DFT results

DFT (r2SCAN) predicts that an O atom (bonded to 1 Ga and 3 Zn; 2.52 Å from the defect) at an O vacancy (charge +2; the missing O was bonded to 1 Ga and 3 Zn; nearest metals Ga at 2.1 Å, Zn at 2.2 Å, Zn at 2.3 Å, Zn at 2.4 Å and Zn at 3.7 Å) in amorphous Ga-Zn mixed oxide with a molar Ga-to-Zn ratio of 1:1 (remark: not checked against measurements; a learned potential made the glass; without the cell's charged background, about 0.2 eV higher per unit of positive charge; with the core hole its sign may differ) has an initial-state O 1s binding-energy shift (relative to its element's mean in the defect-free film) of 1.32 eV and an initial-state O 1s binding-energy shift (relative to the same atom without the defect) of 1.23 eV.

r²SCAN-D4/SMD//B3LYP-D4 with 12 explicit outer waters predicts that the aqueous equilibrium [Cr(C2H4NO2)(H2O)4]²⁺ + C2H4NO2⁻ ⇌ [Cr(C2H4NO2)2(H2O)2]⁺ + 2 H2O (ligand, in any protonation state: glycinate) (remark: the same calculation in ωB97M-V/SMD missed its lab check; the method's mean absolute error on like measurements is 2.9 log units) has a log10 of the binding constant at 25 °C of 8.2.

r²SCAN+rVV10 gives the reaction CoCp(CO)2 → Co(C5H5)(CO)* + CO* (dissociative adsorption) on unpassivated Al(111) surface (lateral cell area of 1.10 nm²) a Co-C distance at the transition state (a bond that the reaction breaks) of 2.39 Å and a lower bound on the transition state's imaginary frequency of 112 cm-1.

DD-r²SCAN gives a defect pair of H in an interstitial position and a Hf atom occupying an Al lattice site in AlN (lowest formation energy configuration for each q) (remark: not checked against measurements) a transition level above valence band (0/-1) of 5.97 eV, a pressure coefficient of the transition level's height above the valence band (0/-1) of 14 meV/GPa and a pressure coefficient of the transition level's depth below the conduction band (0/-1) of 30 meV/GPa.

rev-vdW-DF2 predicts that Fe_3 cluster on the clean GaN(10-10) surface (lowest total energy among the structures sampled, no cluster-surface reaction) (remark: the same calculation in r2SCAN+rVV10 missed its lab check; the intact adatom is only metastable; a cluster changed between flat and heaped in this method) has a binding energy per atom against isolated adatoms (positive if bound) of 0.84 eV and an energy to detach one atom as an isolated adatom of 1.11 eV.

rev-vdW-DF2 predicts that a bilayer of WSiGeN4 (N-Si-N-W-N-Ge-N from the bottom) on WSi2N4 in AbBcBbA CaAbAaC stacking (atomic planes listed from the bottom, A/B/C for anions, layers strained to share one in-plane unit cell) (remark: not checked against measurements) has a valence band maximum relative to the vacuum above of -5.827 eV and a conduction band minimum relative to the vacuum above of -4.095 eV.

optB88-vdW//rev-vdW-DF2 predicts that Ir(CH<sub>2</sub>CHCH<sub>2</sub>)<sub>3</sub>* dissociation to Ir(CH<sub>2</sub>CHCH<sub>2</sub>)<sub>2</sub>(CH<sub>2</sub>CHCH)* + H* on NH/Ir(111) with 5.6 NH species/nm² (lateral cell area: 1.61 nm²) (remark: the same calculation in rev-vdW-DF2 missed its lab check on clean surfaces' barriers; the layer has a lower arrangement that the search missed; the search may have missed a lower arrangement of the layer) has an activation barrier from the adsorbed reactant of 0.89 eV and an energy of the transition state relative to the gas-phase reactant of -0.07 eV.

RPBE predicts that diffusion of the pair of substitutional Co and a vacancy on Cu sites along the (112)[1-10] symmetric tilt grain boundary in θ-CuAl2 (remark: not checked against measurements; a path might leave an antisite behind; a lower path may exist) has a migration barrier (along [1-10]) of 2.41 eV, a migration barrier (along [11-1]) of 2.41 eV, a migration barrier in the easiest direction minus the bulk's of 0.54 eV and a migration barrier in the easiest direction minus the bulk's, plus the segregation energy of -0.52 eV.

RPBE on r²SCAN geometries predicts that the Ga knock-on in GaP (space group F-43m) (PKA coordinated by 4 P, 144-atom supercell, 0 K, recoil about 3° off [110] and 38° from the direction to a bonded neighbor, impact parameter 0.2 Å with the Ga atom 3.9 Å ahead, single trajectory, PKA energy 14.3 eV) (remark: not checked against measurements) has an energy stored in the relaxed damage of 5.65 eV.

r²SCAN molecular dynamics gives the recoil ejection of Nb from the surface of bare (100) face of Nb (one recoil event of 7.7 eV, momentum normal to the surface and toward the vacuum, outermost Nb held to the surface by 9 Nb–Nb bonds, 0.87 nm² cell at 0 K) a kinetic energy of the Nb along the normal (at 142.44 fs) of 0.92 eV, a kinetic energy of the Nb along the normal (at 178.44 fs) of 0.68 eV and a kinetic energy of the Nb along the normal (at 226.44 fs) of 0.51 eV.

r²SCAN+rVV10 predicts that wurtzite-phase Zn<sub>0.67</sub>Mg<sub>0.33</sub>O in which selenium occupies 4.17% of the anion positions (0 GPa, Zn<sub>32</sub>Mg<sub>16</sub>O<sub>46</sub>Se<sub>2</sub> quasirandom supercell, single configuration) (remark: not checked against measurements) has a lattice constant a of 3.269 Å and a lattice constant c of 5.203 Å.

r²SCAN+rVV10 predicts that the reaction Hf-N-H* + TiCl4 → Hf-N-TiCl3* + HCl (next cycle's ligand exchange; following N-H* + HfCl4 → N-HfCl3* + HCl and then N-HfCl3* + NH3 → N-HfCl2(NH2)* + HCl and then N-HfCl2(NH2)* + NH3 → N-HfCl(NH2)2* + HCl and then N-HfCl(NH2)2* + NH3 → N-Hf(NH2)3* + HCl; the grafted Hf is bonded to one N and two NH2 of the surface) on β-Si<sub>3</sub>N<sub>4</sub>(0001) terminated with 6.0 NH<sub>2</sub> and 6.0 NH groups per nm² (lateral cell area of 1.50 nm²) (remark: this method missed its lab check on barriers; a higher saddle may lie on the way; a lower path may exist; the saddle covers only a later part of the step; the saddle covers only part of the step; the saddle may be that of another motion) has a reverse barrier (from the adsorbed products) of 0.83 eV.

PBEsol ΔSCF on HSE06 geometries predicts that an added Y atom (bonded to 7 O at 2.06 to 2.74 Å; 1.0 Å into the monoclinic HfO2 from the interface) at Y on Hf's site (charge +1; 1.0 Å into the monoclinic HfO2 from the interface) in a stack of m-HfO<sub>2</sub>(001)/a-SiO<sub>2</sub> heterostructure (remark: atoms' shifts narrowly missed their lab check; one small model of the interface; not converged with the cell's size) has a difference of the Y 3d binding energy from that of gaseous YF3 (the solid's counted from the valence band maximum of monoclinic HfO2, and the gas's from the vacuum level) of -10.15 eV.

DD-RSH-CAM gives a Mn atom occupying a Ti lattice site in rhombohedral TiBaO<sub>3</sub> (space group R3m) (remark: not converged with the cell's size; less sure for a partly filled d or f shell; this method missed its lab check) a transition level above valence band (+3/+2) of 1.03 eV and a transition level below conduction band (+3/+2) of 4.16 eV.

PBEsol on HSE06 geometries predicts that a Bi atom occupying a Zn lattice site in ZnO (charge +2, spin 1/2, about C3v symmetry, nucleus: Bi with 4 O at 2.10 to 2.11 Å, part of the defect, 2.1 Å from the atom with the most spin) (remark: another electronic state than HSE06's; not a gapped ground state in this method; the isotropic part lacks core polarization) has an isotropic ²⁰⁹Bi hyperfine coupling a of 6468 MHz and an axial ²⁰⁹Bi hyperfine coupling b (A∥ = a + 2b) of 2.31 MHz.

PBEsol on r²SCAN geometries gives a W vacancy (in the electrode's outer plane; nearest its centre are O at 2.1 Å, O at 2.5 Å and W at 2.7 Å) in a stack of amorphous SiO2 between W(110) electrodes with 1.8 more O per nm² (remark: atoms' shifts narrowly missed their lab check; one small model of the interface; the stack has a lower, rebuilt form) an initial-state O 1s binding-energy shift caused by the defect (one atom 2.1 Å from the defect's centre) of -0.59 eV, an initial-state O 1s binding-energy shift caused by the defect (one atom 2.5 Å from the defect's centre) of -0.56 eV, an initial-state W 4f binding-energy shift caused by the defect (one atom 2.7 Å from the defect's centre, the 3rd highest in value of 3 sorts there) of -0.09 eV, an initial-state W 4f binding-energy shift caused by the defect (mean over 2 atoms 2.7 Å from the defect's centre, the 2nd highest in value of 3 sorts there) of -0.01 eV, an initial-state W 4f binding-energy shift caused by the defect (mean over 2 atoms 2.7 Å from the defect's centre, the highest in value of 3 sorts there) of 0.05 eV and an initial-state W 4f binding-energy shift caused by the defect (one atom 2.8 Å from the defect's centre) of 0.22 eV.